Simulation summary

- zinc-blende SiGe (F-43m), P on Si's site next to a vacancy of Ge, an ordered alloy, net spin 1 μB at charge 0 and 0 μB at charge -1: r2SCAN meta-GGA (remark: the same atoms are lower as another defect; from an extrapolated curve; such values missed their lab check) relaxation energy (charge 0, from the geometry of charge -1) 0.25 eV, Huang Rhys factor (charge 0, from the geometry of charge -1) 21
- beta-Si3N4 (P63/m, #176), Al–C defect pair (Al_Si–C_Si), spin magnetic moments of 2 and 1 μB in charge states +1 and 0, respectively: HISS (remark: the same atoms are lower as another defect; a lower electronic state was found; such values missed their lab check) relaxation energy (charge +1, from the geometry of charge 0) 0.93 eV, Huang Rhys factor (charge +1, from the geometry of charge 0) 16, effective phonon energy (charge +1, along the +1/0 configuration coordinate) 51 meV, relaxation energy (charge 0, from the geometry of charge +1) 1.05 eV, Huang Rhys factor (charge 0, from the geometry of charge +1) 18, effective phonon energy (charge 0, along the +1/0 configuration coordinate) 51 meV